| compound | space group | method | energy of formation [eV per atom] |
|---|---|---|---|
| Mo2NbHfN4 | P3m1 | GGA-PBEsol | -0.91 |
| PbGeSi6 | Cm | HSE | 0.17 |